Calculated properties

Q: What does r2SCAN+rVV10 give for a top Sn atom (originally bonded to 6 F) carrying 1 PMe3 on SnF4 (001) (periodic surface cell, 1.65 nm² in area) (remark: a state may be metastable)?
A: The Bader charge of the Sn atom is 2.47 e, the total Bader charge of the ligands is 0.68 e, the outward displacement of the Sn atom is 0.21 Å, the length of the Sn atom's shortest bond to the surface is 2.11 Å and the number of the Sn atom's remaining bonds to the surface is 5.